DFT results

| formula | case | functional | remark | adsorption energy of the reacted state relative to the gas-phase molecule (negative if exothermic) [eV] |
|---|---|---|---|---|
| SiHMe3 adsorbed on hydroxylated bixbyite Y2O3(111), with 3.1 bridging OH per nm² | coverage 0.52 per nm², reacted: split into SiC3H9 (on O) and H (on Y), 1 Si-H bond opened | HSE06-D3//r2SCAN+rVV10 | not checked against measurements; other products may be lower | -1.49 |
| SiH3(NMe2) adsorbed on bare Si(111), with adatoms and rest atoms (2×2) | coverage 0.65 per nm², reacted: split into SiH3 (on Si) and C2H6N (on Si), 1 Si-N bond opened | ωB97M-V//r2SCAN+rVV10 | the same calculation in r2SCAN+rVV10 missed its lab check; other products may be lower | -2.27 |